First-principles data

With evGW0@PBEsol, we obtain for CdGeBr4 (C2/m) a calculated Eg of 3.7 eV.
Calculations on In3Ga2Sb5 (I-4m2) (+1.5% shear strain between [110] and [001]) with HSE06 yield a calculated Eg of 0.3 eV.
Calculations on C6H3I3 (P212121) (at a pressure of 6 GPa) with HSE06+D3 yield a calculated Eg of 3.5 eV.
Calculations on C10H6N2O4 (P-1) with DD-RSH-CAM yield a calculated Eg of 4.2 eV.
With PBEsol+DMFT, we obtain for FeMn2As (F-43m) ((110) biaxial strain, ε = +2%) a calculated Eg of 0.0 eV.
With HSE06, we obtain for Sr2Ca2SiGe (Imma) a calculated Eg of 0.9 eV.
Calculations on VSe (Cmcm) (-1.5% [010] uniaxial strain) with HSE06 yield a calculated Eg of 2.3 eV.
Measurements on Li3Sb (hexagonal, P63/mmc) find a band gap of 1.0 eV (n-type photocathode). With PBE0@PBE, we obtain for α-Li3Sb ((0001) biaxial strain, ε = +1.2%) a calculated Eg of 1.6 eV.
Calculations on CsInVCl6 (P312) (spins up-down-up-down) with LDA yield a calculated Eg of 0.3 eV.
Calculations on W2FePt9 (P4/mmm) with HSE06 yield a calculated Eg of 0.0 eV.
Calculations on Pt3Nb (Pm-3m) with AM05 yield a calculated Eg of 0.0 eV.
With B1WC, we obtain for OsRbCsO4 (C2) a calculated Eg of 2.4 eV.
With r2SCAN+D3(BJ), we obtain for PtSn2Ta2S10 (P-3m1) (on the lattice of PtSn2V2S10) a calculated Eg of 0.0 eV.
Calculations on AgCa2 (P-62m) with HSE06 yield a calculated Eg of 0.0 eV.
Calculations on IrCsS2 (P63/mmc) with HISS yield a calculated Eg of 2.8 eV.
With HISS+SOC, we obtain for Sn2CdLu (P4/nmm) a calculated Eg of 0.0 eV.
Calculations on NpAs2 (Cmce) with PBEsol+SOC yield a calculated Eg of 0.0 eV.
Calculations on C14H8Se2 (P21/c) with GW (G₀W₀@PBEsol) yield a calculated Eg of 4.0 eV.
Calculations on Rh2CaBa3O8 (P-3m1) with HSE06 yield a calculated Eg of 1.6 eV.
With DD-r2SCANH, we obtain for BiAgRb2F6 (Fm-3m) a calculated Eg of 6.2 eV.
Calculations on LiMgCoPb (F-43m) (on the lattice of LiMgPtPb) with PBEsol+DMFT yield a calculated Eg of 0.0 eV.
With DSH, we obtain for Zn4Si3GeO12 (P-1) a calculated Eg of 6.5 eV.
Calculations on SnLa2SrO6 (R3) (40% unlike-species pairs, R3 ordering) with DD-PBE0 (remark: doubtful: a label or description may not fit the structure that was computed) yield a calculated Eg of 5.6 eV.
With HSE06, we obtain for Zn4NiLu (F-43m) a calculated Eg of 0.0 eV.
Calculations on C7H4BrNO (P21) with r2SCAN0 yield a calculated Eg of 4.4 eV.
Calculations on Pb5Si10C (P3m1) (cell parameters taken from Sn5Si10C) with r2SCAN yield a calculated Eg of 0.0 eV.
Calculations on Ti2Sn (P63/mmc) (+3.6% shear strain between [1-100] and [0001]) with v2-sregTM yield a calculated Eg of 0.0 eV.
With HSE06, we obtain for Si3CSe8 (C2) a calculated Eg of 2.5 eV.
With HISS, we obtain for Re3Si (Fm-3m) a calculated Eg of 0.0 eV.
Calculations on Mg6SSe2Te3 (Pm) with r2SCAN yield a calculated Eg of 2.5 eV.
Calculations on Pt2Hf2S3Se5 (P3m1) (+2% [1-100] uniaxial strain) with HLE17 yield a calculated Eg of 0.4 eV.
Experimentally, Ar (solid) has a band gap of 14.2 eV (ionization to conduction band bottom). With revPBE0, we obtain for body-centered cubic Ar a calculated Eg of 11.2 eV.